Computed values

[DD-RSH-CAM] tetragonal Mg5SeS4 (I4/mmm, tetragonal), Se vacancy (VSe) (remark: further charges may be stable): transition level ε(+2/+1) measured from the VBM = 2.28 eV, transition level ε(+2/+1) measured down from the CBM = 1.83 eV, transition level ε(+1/0) measured from the VBM = 2.61 eV, transition level ε(+1/0) measured down from the CBM = 1.50 eV
[HSE06] olivine Mg2GeO4, Li dopant on a Mg site (LiMg), Wyckoff site 4a, x = 0, y = 0, z = 0 (remark: further charges may be stable): transition level ε(0/-1) measured from the VBM = 0.96 eV, transition level ε(0/-1) measured down from the CBM = 4.51 eV